Simulation summary

[r2SCAN meta-GGA] HfZrN₂ [R-3m, No. 166], Br in an interstitial position: change of the cell's net moment with one Br atom added = 0.00 μB
[r2SCAN meta-GGA] SrPr4Sn15 [P4/mmm], interstitial Br (remark: 4f moments left out): change of the cell's net moment with one Br atom added = 0.00 μB